Calculated properties

orthorhombic Mg7Pt2Au2 [Imm2, No. 44] by the RPA on a reaction (on r²SCAN's orbitals) -> energy to give off solid Mg by the RPA 0.17 eV per Mg atom